Simulation summary

[DFT (r2SCAN)] Ga dangling bond (backed by three N) with Ge in place of the Ga near the interface of HfO2 on GaN(0001), 0.7 Å into the GaN from its (0001) gallium-face interface with HfO₂ (interface 1) (remark: one site in one model; not checked against measurements): passivation reaction energy (negative if exothermic) exchanging atoms with Ge and α-Ga (Fermi level at mid-gap of GaN) = 1.03 eV